First-principles data

## Sn, (110) film, about 8 Å thick, with Si for the outermost Sn
HSE06 hybrid DFT results
theoretical band gap: 0.00 eV